Calculated properties

SnSi3C4 (Amm2), +1.6% uniaxial strain along [100] by DFT-PBEsol → min. optical phonon freq. at Γ (imag. as negative) 153.8 cm^-1
SnP3 (R-3m), +1.5% uniaxial strain along [0001] by DFT-PBE → min. optical phonon freq. at Γ (imag. as negative) 71.84 cm^-1